Crystal; Space group; Functional; Bulk modulus [GPa]
Mg2AuIn; Cmmm; PET-OMat-S (machine-learned potential); 61
Hf2Al intermetallic; I4/mmm, #139; LDA; 124
AlGa5PN5; P3m1, #156; PBEsol; 159
CoNi3Cu2In2 intermetallic; Fmmm, #69; PET-OMat-S (machine-learned potential); 144
Zr3Ga intermetallic; P63/mmc, #194; HSE06; 104
BeZn3S4 (beryllium zinc sulfide); P-43m, #215; PBEsol; 83
ordered Mg0.5Zn0.5La; Fm-3m, #225; HISS; 40
ordered Sc0.4Ga0.6N; Imm2, #44; PBEsol; 166
In2Si (indium silicide); I4/mcm, #140; PBEsol; 56
SnPbSi (tin lead silicide); P3m1, #156; HSE06; 46
ZnAgSb (zinc silver antimonide); P4/nmm, #129; PBEsol; 75
CuAl5 intermetallic; C2/m, #12; r2SCAN; 102